Simulation summary

ωB97X-D3(BJ) gives gaseous Zr(SiH3)(NMe2)3 (name: tris(dimethylamido)(silyl)zirconium) a net Hirshfeld charge on the Zr atom of 0.56 e, a silyl group charge (Hirshfeld) of -0.26 e and a net Hirshfeld charge of each dimethylamido group of -0.10 e.

ωB97X-D3(BJ) gives gaseous Zr(NHMe)(NMe2)3 (name: tris(dimethylamido)(methylamido)zirconium) a net Hirshfeld charge on the Zr atom of 0.68 e, a Hirshfeld charge on the methylamide ligand of -0.19 e, a minimum Hirshfeld fragment charge q(NMe₂) of one dimethylamido ligand of -0.18 e and a highest Hirshfeld charge on an NMe2 ligand of -0.15 e.